Ta-W-Mo compound TaW5Mo [Fmm2], -1.5% equibiaxial strain in (001) by EAM (force field) => energy relative to the unstrained cell 12.09 meV/atom, mean in-plane stress, positive in tension -8.253 GPa
niobium nickel silicide (NbNiSi3) [Cmmm], under uniaxial strain of +0.8% in the [001] direction by SevenNet-l3i5 (machine-learned potential) => energy relative to the unstrained cell 0.340 meV/atom, uniaxial stress, positive in tension 0.961 GPa
bismite (Bi2O3), +4.5% equibiaxial strain in (001) by DFT (PBEsol) => energy relative to the unstrained cell 20.93 meV/atom, mean in-plane stress, positive in tension 4.024 GPa
AgLa2As2O [C2/m], +1.6% [001] uniaxial strain, lateral dimensions fixed by MACE-MPA-0+D3(BJ) (machine-learned potential) => energy relative to the unstrained cell 1.756 meV/atom, uniaxial stress, positive in tension 1.593 GPa
Hg2Cd4SeSTe4 [C222], +1% equibiaxial strain in (001) by DFT (PBEsol) => energy relative to the unstrained cell 0.628 meV/atom, mean in-plane stress, positive in tension 0.379 GPa
Al2CuO4 spinel, under uniaxial strain of -0.5% in the [001] direction by CHGNet 0.3.0 (machine-learned potential) => energy relative to the unstrained cell 0.068 meV/atom, uniaxial stress, positive in tension -0.437 GPa
B5N3As2 [Cm], (001)-plane biaxial strain: +2%, cell clamped out of plane by DFT (r2SCAN) => energy relative to the unstrained cell 11.02 meV/atom, mean in-plane stress, positive in tension 9.960 GPa
Mo2S2SeTe, two-dimensional structure, in-plane strain: +0.8%, biaxial by Stillinger-Weber (force field) => energy relative to the unstrained cell 1.442 meV/atom, mean in-plane stress, positive in tension 0.913 N/m
yttrium tungsten sulfide (Y6WS12) [R-3], -0.8% equibiaxial strain in (0001) by MACE-MPA-0 (machine-learned potential) => energy relative to the unstrained cell 0.970 meV/atom, mean in-plane stress, positive in tension -0.831 GPa
Ta-W compound TaW7 [C2/m], under uniaxial strain of -0.8% in the [100] direction by EAM (force field) => energy relative to the unstrained cell 1.277 meV/atom, uniaxial stress, positive in tension -3.195 GPa
Ca-Pt-Au compound Ca2PtAu [Amm2], under uniaxial strain of +2.4% in the [100] direction by hybrid DFT (HSE06) (remark: doubtful) => energy relative to the unstrained cell 2.770 meV/atom
magnesium mercury zinc sulfide (Mg2HgZnS4) [Cm], -1.5% equibiaxial strain in (010) by PBEsol+D3(BJ) => energy relative to the unstrained cell 2.552 meV/atom, mean in-plane stress, positive in tension -1.304 GPa